Simulation summary

compound	symmetry	system	method	volume [Å³/atom]
Al2In2NPAs2	Amm2	-	PET-OMAD-S (machine-learned potential)	21.2
Cs2RbIrO6	Fm-3m	-	GGA-PBEsol	18.9
HfZrSe10	Amm2	-1.2% biaxial strain in the (001) plane	optPBE-vdW	26.9
MgPdO3	P63/mmc	-	AM05	16.0
ZrNbTi2V2Ru2	P-4m2	-	HSEsol	15.6
MgLi2SiS4	I-42m	-	HSE	19.9
ordered Cs0.5Rb0.5NaCdO2	C2	under biaxial strain of -2.4% in the (001) plane	PET-OMat-S (machine-learned potential)	19.0
MnPSiO	Pmc21	-	GGA-PBEsol	15.3